Calculated properties

Compound, Symmetry, System, Functional, Remark, Result
Cd5Bi2(0001) surface, "R-3m, rhombohedral", -, r2SCAN+D4, -, work function 4.12 eV
LiTi2N3, Immm, (011) surface, r²SCAN, -, surface energy 1.22 J/m2
CaAl2C2, "P-3m1, trigonal", -, r²SCAN, -, bulk modulus 132 GPa
Zn3CoS4, "P-43m, cubic", temperature: 300, Boltzmann equation in r2SCAN, -, "mean width of the phonons, as a share of their frequency, at 300 K by the Boltzmann equation in r2SCAN 1.73 %; share of the lattice thermal conductivity that is tunnelling between modes at 300 K by the Boltzmann equation in r2SCAN 0.79 %"
TiRu2O6, "P4_2/mnm, tetragonal", -, r²SCAN, -, bulk modulus 257 GPa
NaSnTe2, R-3m, -, r2SCAN+rVV10, -, energy of formation -0.58 eV/atom
Sc3PtAu2Si2Sb, "Imm2, orthorhombic", -, r²SCAN, -, shear modulus 53 GPa; Young's modulus 137 GPa
Li5Al4, P-3m1, (0001) surface, r²SCAN, -, work function 2.67 eV
Ag2AuGe2Si3P6(010) surface, "Cm, monoclinic", -, r²SCAN, -, surface energy 0.55 J/m2
AgAuHg, Ama2, -, G0W0 from r2SCAN, -, lifetime of electrons at 2 eV by G0W0 18.1 fs; inelastic mean free path of electrons at 2 eV by G0W0 22.3 nm; inelastic mean free path of electrons at 5 eV by G0W0 4.2 nm; lifetime of holes at 2 eV by G0W0 13.9 fs; inelastic mean free path of holes at 2 eV by G0W0 12.4 nm
HgAl2Se2, "R-3m, rhombohedral", -, r2SCAN+rVV10, -, net moment 0.00 μB/atom
In2WO6, "P4_2/mnm, tetragonal", temperature: 300, "Boltzmann equation in PET-MAD, on a structure that the potential relaxed and DFT didn't", -, "mean lattice thermal conductivity at 300 K by the Boltzmann equation in a learned potential 12.13 W/(m K); lattice thermal conductivity in its best direction at 300 K by the Boltzmann equation in a learned potential 12.64 W/(m K); lattice thermal conductivity in its worst direction at 300 K by the Boltzmann equation in a learned potential 11.11 W/(m K); ratio of the best direction's lattice thermal conductivity to the worst's at 300 K by the Boltzmann equation in a learned potential 1.14; mean lattice thermal conductivity with one isotope of each element at 300 K by the Boltzmann equation in a learned potential 12.16 W/(m K); mean width of the phonons, as a share of their frequency, at 300 K by the Boltzmann equation in a learned potential 1.98 %"
PmPt2B2C, P4/mmm, -, r2SCAN with the coupling to phonons, -, Sommerfeld coefficient γ in r2SCAN 8.61 mJ/(mol K²)
Ca2FeOsO6, "Pca2_1, orthorhombic", -, "r2SCAN+U with independent particles and r2SCAN+U's gap, where absorption reaches 1 per μm", "by direct transitions alone, 0.04 eV above the indirect gap", photon energy at which absorption reaches 1 per μm 1.31 eV
Hg2SbF6, I4/mmm, -, "r2SCAN+rVV10, from the Fermi surface", -, mean plasma frequency 1.38 eV
Zr2Te3, "R-3, rhombohedral", -, r2SCAN+rVV10, -, bulk modulus 58 GPa